Calculations on gaseous Si(CH3)3(OSiH2OSiH2OSiH2OCH3) with ωB97X-D3(BJ) yield a μ of 0.90 D.
With r²SCAN, we obtain for an H atom (neighbours Zn at 1.78 Å (which has 4 O), In at 1.96 Å (5 O), In at 2.10 Å (5 O); nearest O at 2.61 and 2.68 Å) at an O vacancy holding one H (charge +1; as H on metal; the missing O was bonded to 2 In, 1 Ga and 1 Zn; nearest metals Zn at 1.8 Å, In at 2.0 Å, In at 2.1 Å, Ga at 2.8 Å and Ga at 3.5 Å) in a-InGaZnO (In:Ga:Zn = 3:1:2) (remark: such values missed their lab check, which had only other elements; a learned potential made the glass; the sign means little, as η is near 1) a ²H quadrupole coupling C_Q (eQV_zz/h) of 0.039 MHz and an asymmetry parameter η of the electric field gradient tensor of 1.
With PBEsol on HSE06 geometries, we obtain for O on C's site next to a vacancy of C in 3C-SiC in F-43m (3C polytype, charge +1, spin 1/2, about Cs symmetry) a sum of C atomic spin populations of 0.37 electrons, a sum of O atomic spin populations of 0.00 electrons and a sum of Si atomic spin populations of 0.63 electrons.
Calculations on O at an interstitial site in amorphous In-Zn oxide (In:Zn = 5:1 at. ratio) (at a site where it relaxes in charge state 0 to a peroxide ion, with O–In bonds of 2.19, 2.20 and 2.64 Å on one O and 2.13 and 2.29 Å on the other) with HSE (remark: a learned potential made the glass; not checked against measurements, and a related check on crystals missed; a single hole may be bound too weakly; one site in one model; includes a lasting rearrangement of the glass) yield a (1-/0) thermodynamic transition level below the conduction band edge of -0.10 eV and a (1-/0) thermodynamic transition level above the valence band edge of 2.01 eV.